DFT results

amorphous HfO2 surface with an OH density of 6.7 nm⁻², full inhibitor layer of butylsilane (bound by SiH3(nBu) + H* → SiC4H11* + H2), surface cell area 1.19 nm², 4.2 molecules nm⁻² by r2SCAN+rVV10 (remark: one patch of a glass that a learned potential made; this layer may not form) -> highest occupied level of the slab relative to vacuum -5.92 eV, conduction band minimum of the slab relative to vacuum -1.61 eV
(0001) face of beta-Si3N4 carrying 6.0 silicon-hydrogen bonds and 6.0 NH groups per square nanometre, reaction Ru(tmm)(CO)3 → Ru(tmm)(CO)2* + CO (Ru(tmm)(CO)3 = tricarbonyl(trimethylenemethane)ruthenium), in-plane cell area 1.50 nm² by r2SCAN+rVV10 (remark: this method missed its lab check on barriers; from a constrained structure, not a true saddle) -> activation energy from the adsorbed state 1.61 eV, ΔE‡ relative to the separated reactants 1.08 eV
bare (110) face of tungsten, reaction HfCp(NMe2)3 → C11H22HfN3* + H* (by C-H scission; HfCp(NMe2)3 = (cyclopentadienyl)tris(dimethylamido)hafnium) at a full inhibitor layer of aniline (bound by aniline → C6H6N* + ½ H2; 2.7 per nm²), less one molecule per cell,, 1.48 nm² periodic slab, gas held at 10 Pa by transition-state theory on optB88-vdW//r2SCAN+rVV10 (remark: not checked against measurements; an unconfirmed saddle; assumes that the H is carried off; its electronic state is in doubt; with estimated vibrations) -> base-10 logarithm of the per-site net rate in s⁻¹ at 150 °C, assuming no competing reactions 3.2, base-10 logarithm of the per-site net rate in s⁻¹ at 250 °C, assuming no competing reactions 1.3, base-10 logarithm of the per-site net rate in s⁻¹ at 350 °C, assuming no competing reactions -0.1
bare (111) face of copper, reaction Ru(chd)(CO)3 → Ru(CO)3* + chd* (Ru(chd)(CO)3 = tricarbonyl(1,3-cyclohexadiene)ruthenium) at a full inhibitor layer of pyridine (bound by pyridine → C5H4N* + ½ H2; 4.7 per nm²), less one molecule per cell,, in-plane cell area 1.48 nm² by rev-vdW-DF2//r2SCAN+rVV10 (remark: not checked against measurements; the inhibitors move aside, over an unknown barrier) -> adsorbed-product state energy with respect to the isolated reactants -0.23 eV